crystal & symmetry & theory & ΔH_mix relative to MgGeCS (Pmm2) and MgGeCSe (Pmm2) [meV/atom] \\
\hline
Mg2Ge2C2SeS & Fmm2 & r2SCAN & 3.225 \\